Computed values

With the study of doping limits (r2SCAN, against HSE06's band edges), we obtain for AgZnInTe3 (I-42d) a p-type doping limit above the valence-band top of 0.21 eV, a n-type doping limit below the conduction-band bottom of 0.28 eV and a lower doping limit of 0.21 eV.
With the study of doping limits (r2SCAN, against HSE06's band edges), we obtain for ZnTiNb2O8 (C2/c) a p-type doping limit above the valence-band top of 2.34 eV.
With the study of doping limits (r2SCAN, against HSE06's band edges), we obtain for BaSr3Zr4O12 (Pm) a p-type doping limit above the valence-band top of 1.14 eV.
With the study of doping limits (r2SCAN, against HSE06's band edges), we obtain for Zr3WN6 (Cmc21) a p-type doping limit above the valence-band top of 1.14 eV and a n-type doping limit below the conduction-band bottom of -0.16 eV.